First-principles data

Task: estimate the r²SCAN+rVV10 result for Ag2MgSiSe4 in I-42m.
Answer: square root of the per-axis mean-square displacement (MSD) of Ag at 0 K 0.058 Å, square root of the per-axis mean-square displacement (MSD) of Mg at 0 K 0.065 Å, square root of the per-axis mean-square displacement (MSD) of Si at 0 K 0.050 Å and square root of the per-axis mean-square displacement (MSD) of Se at 0 K 0.048 Å